DFT results

Within PET-MAD-S 1.6 (machine-learned potential), B$_2$NP (space group #160) is found to have a mean atomic volume of 9 A^3/atom.